r²SCAN predicts that cubic SrTiO$_3$ (Pm-3m) with Ta at 12.5% of the Ti positions and a dopant density of 2.1 × 10²¹ /cm³ (periodic dopants in the neutral charge state, lattice vectors of the r2SCAN-relaxed undoped host, spin-orbit effects omitted) (remark: not checked against measurements; forms that distort the whole host were lower) has an avg. energy of the Ta d level in the CB (vs. VBM) of 5.38 eV, a lower edge of the Ta d level in the conduction band relative to the VBM of 5.00 eV, an upper edge of the Ta d level in the conduction band relative to the VBM of 5.76 eV, a degree of filling of the Ta d-derived band lying in the conduction band of 0.0 % and a proportion of the tantalum d level in the conduction band residing on tantalum of 57 %.